Calculated properties

1. amorphous In-Zn-O with In:Zn = 1:1, Zn atom (bonded to 4 O at 1.99 to 2.05 Å), defect-free, melt-quenched sample 7: r2SCAN (remark: such values missed their lab check; a learned potential made the glass) electric quadrupole interaction constant C_Q(⁶⁷Zn) -15.5 MHz, EFG asymmetry parameter η 0.36
2. 2H-AlN, Ga-Si pair (Ga_Al–Si_Al), q = -1: r2SCAN (remark: such values missed their lab check, which had only other elements) mean initial-state Al 2p binding energy shift of 2 atoms at 2.6 Å from the defect centre, relative to the pristine crystal -0.34 eV, ΔE_B(Al 2p) w.r.t. perfect bulk (initial-state approx., 1 atom, 3.7 Å from defect center) -0.67 eV, ΔE_B(Al 2p) w.r.t. perfect bulk (initial-state approx., 1 atom, 4.0 Å from defect center) -0.06 eV, mean initial-state Al 2p binding energy shift of 2 atoms at 4.4 Å from the defect centre, relative to the pristine crystal -0.21 eV, mean initial-state Al 2p binding energy shift of 2 atoms at 4.6 Å from the defect centre, relative to the pristine crystal -0.73 eV
3. thermal ALD of Mo5Si3 on Si-terminated Mo5Si3(110) from MoH2Cp2, then SiH2Cl2, doses: 10 Pa for 2 s then 100 Pa for 10 s, with 5 s purges: a mean-field microkinetic model on r²SCAN+rVV10//rev-vdW-DF2 (worse than guessing on published processes) (remark: this model missed its lab check; the model has no sink for the precursor's carbon, so any that stays limits growth; some by-products' volatility is assumed; no growth of Mo5Si3; that may be false, as this functional puts deposition too far uphill) net growth per cycle (GPC) of Mo at 100 °C 0.00 atoms/nm², net growth per cycle (GPC) of Si at 100 °C 0.00 atoms/nm²
4. substitutional Mg at a site 2.5 Å below the Mo(111) surface: rev-vdW-DF2 Δz of Mg from the topmost clean-surface atoms (positive outward) -2.50 Å, shift of Mg from its lattice site 0.05 Å, distance from the magnesium atom to its nearest molybdenum neighbor 2.66 Å, q_Bader(Mg) 1.47 e, maximal displacement magnitude among host atoms 0.16 Å
5. Cu in Fm-3m, randomly placed Co atoms on Cu sites, 2.9 per 100 lattice sites, begun with parallel moments: LDA on PBEsol geometries (remark: a cell was relaxed with other moments than it ended with) magnetic moment magnitude averaged over atoms 0.03 Bohr magnetons, largest local magnetic moment magnitude 1.26 Bohr magnetons
6. Al in Fm-3m, Ru-F complex (substitutional Ru and off-center substitutional F on two Al sites), cell with 108 lattice sites, actual separation 4.35 Å, nominal site separation 2.82 Å, no bridging host atom, F 3-fold coordinated to Al: RPBE on rescaled r²SCAN geometries (remark: the same calculation in r2SCAN missed its lab check on indium's pairs in Cu and Ag; may include binding to the vacancy beside F; may not be converged with the k-mesh) binding energy (positive for attraction) -0.028 eV
7. Pt migration along the fcc Ir Σ11 (113)[1-10] symmetric tilt GB: RPBE (remark: the same calculation in r2SCAN missed its lab check) activation energy for migration of the Pt–vacancy pair on Ir sites along [1-10] 1.28 eV, activation energy for migration of the Pt–vacancy pair on Ir sites along [33-2] 2.26 eV
8. zircon-type HfSiO4, Ti-vacancy pair (Ti_Hf–V_O), charge -1, spin 1/2, about Cs symmetry, nucleus: O with 1 Si at 1.64 Å, 1 Hf at 2.09 Å and 1 Ti at 2.21 Å, 2.21 Å from the atom with the most spin: r²SCAN on HSE06 geometries spin density integrated over the atom's Voronoi cell 0.000 electrons
9. hexagonal GaN, Mn-N pair (Mn_Ga–N_i), charge 0, spin 5/2, about C1 symmetry, nucleus: Ga with 4 N at 1.91 to 1.96 Å, 3.38 Å from the atom with the most spin: DD-PBE0 on HSE06 geometries (remark: a state with opposed spins is lower; not HSE06's ground state; the isotropic part lacks core polarization) gallium-69 contact hyperfine constant 35.7 MHz, dipolar hyperfine coupling T(⁶⁹Ga) (A∥ = A_iso + 2T) 4.73 MHz
10. corundum (Al2O3), substitutional As on the O site (As_O), defect conc. 1E20/cm³, zero charge, 1 unpaired e⁻, directional avg.: r²SCAN + T-matrix and Boltzmann transport (remark: this method missed its lab check; leaves out scattering by the defect's spin or reorientation) phonon thermal conductivity at 300 K with the defect's mass mismatch but unchanged force constants 32.9 W/m·K, κ_L (300 K, defect IFC perturbation only) 27.5 W/m·K
11. reconstructed, initially clean β-Si3N4(0001) surface with 9.3 adsorbed Cl atoms per nm², surface area of 1.50 nm² per cell: HSE06//r²SCAN+rVV10 (remark: a rebuilt layer, which a real surface needn't reach) highest occupied state of the slab's upper half relative to the vacuum level -7.44 eV, LUMO level of the upper half of the slab relative to vacuum -2.56 eV
12. Si-doped BAs (F-43m, 5.7×10²⁰ cm⁻³, 1.56% of As sites substituted), periodic neutral impurities, r2SCAN lattice of the undoped host, spin-orbit coupling neglected: HSE06 on r²SCAN geometries (remark: not checked against measurements) carrier group velocity at the Fermi surface divided by that of the pristine host band, corrected for the array's zone folding 0.99, spectral weight retained by the unfolded band at E_F 96 %, Si-projected weight of the band at E_F 1.9 %, replaced-atom character of the undoped band at the Fermi surface 0.9 %